First-principles data

We ran RPBE//rev-vdW-DF2 on the reaction Al(CH3CH(CH2)CH3)2(iPr-amd)* → Al(CH3CH(CH2)CH3)(iPr-amd)* + CH3CH(CH2)CH3* on Al-terminated θ-CuAl2(001) (iPr-amd: N,N'-diisopropylacetamidinate) and found that its transition-state energy relative to the gas-phase reactant is 1.64 eV.
We ran ωB97M-V//ωB97X-D3(BJ) on gaseous SiF3(OH) (name: trifluoro(hydroxy)silane) (remark: not checked against measurements) and found that its IP_vert is 13.75 eV and its adiabatic ionisation energy is 12.74 eV.
When a single N atom on a pristine freestanding 1H-WS2 monolayer is calculated with RPBE-D3(0) on r2SCAN+rVV10 geometries (remark: barely checked against measurements; a lower state that displaces an atom of the sheet isn't counted), the binding energy at the most stable site (relative to the free atom, positive if bound) is 0.88 eV and the energy relative to ½ N2 (at its deepest site) is 4.15 eV.
When SiF4 adsorbed on Ir(111) is calculated with optB88-vdW//rev-vdW-DF2 (remark: the same calculation in rev-vdW-DF2 missed its lab check), the adsorption energy, with more negative values meaning stronger binding is -0.30 eV and the energy of formation from HF(g), SiH4(g) and H2(g) is -5.66 eV.